{"compound": "LaH₂I", "space_group": "P-3m1, #164", "system": "2D sheet, 2-layer-thick film", "method": "r2SCAN+D3(BJ)+SOC", "electron affinity χ [eV]": 3.77}
{"compound": "MgCs₂Cl₄", "space_group": "I4/mmm, #139", "system": "(100) facet, 10.1 Å thin film", "method": "HSE", "electron affinity χ [eV]": 1.15}
{"compound": "AuCsF₆", "space_group": "R-3m, #166", "system": "(11-20) facet, 8.1 Å thin film", "method": "HSE12", "electron affinity χ [eV]": 5.70}
{"compound": "IrKSe₂", "space_group": "R-3m, #166", "system": "(11-20) facet, 9.7 Å thin film", "method": "N12-SX", "electron affinity χ [eV]": 2.73}
{"compound": "UCs₂O₄", "space_group": "I4/mmm, #139", "system": "(100) facet, 8.7 Å thin film", "method": "HSE", "electron affinity χ [eV]": 0.97}
{"compound": "CsKCd2P2", "space_group": "P-3m1", "system": "(11-20) surface, 4.4 Å film", "method": "HLE17", "electron affinity χ [eV]": 1.38}
{"compound": "Ga3Al2N2P3", "space_group": "I-4m2", "system": "(100) surface, 5.4 Å film", "method": "r²SCAN", "electron affinity χ [eV]": 4.72}
{"compound": "ZnSn₃O₄", "space_group": "Amm2, #38", "system": "2D sheet, 2-layer-thick film", "method": "HSE06+D3", "remark": "doubtful", "electron affinity χ [eV]": 2.54}
{"compound": "TiInTlF₆", "space_group": "Cm, #8", "system": "(010) facet, 9.1 Å thin film", "method": "HISS", "electron affinity χ [eV]": 3.36}
{"compound": "avogadrite (KBF₄)", "space_group": "Pnma, #62", "system": "(100) facet, 4.3 Å thin film", "method": "HSE", "electron affinity χ [eV]": 0.97}
{"compound": "HgCd₂Mg₂S₅", "space_group": "Cm, #8", "system": "(010) facet, 4.1 Å thin film", "method": "GGA-PBEsol", "electron affinity χ [eV]": 3.80}
{"compound": "TlPbCsCl₆", "space_group": "P312, #149", "system": "(11-20) facet, 7.2 Å thin film", "method": "GGA-PBEsol", "electron affinity χ [eV]": 4.60}
{"compound": "CaHOF", "space_group": "Pmn2₁, #31", "system": "(100) facet, 8.8 Å thin film", "method": "r2SCAN+rVV10", "electron affinity χ [eV]": 1.03}
{"compound": "thortveitite-type Sc₂Ge₂O₇", "system": "(110) facet, 5.1 Å thin film", "method": "r2SCAN+D3(BJ)-ATM", "electron affinity χ [eV]": 2.96}
{"compound": "In₂CaBa₂Sb₄", "space_group": "C2/m, #12", "system": "(010) facet, 5.1 Å thin film", "method": "rev-vdW-DF2", "electron affinity χ [eV]": 3.59}
{"compound": "TlHCl₂", "space_group": "P2₁/m, #11", "system": "2D sheet, 2-layer-thick film", "method": "SCAN+rVV10", "electron affinity χ [eV]": 3.54}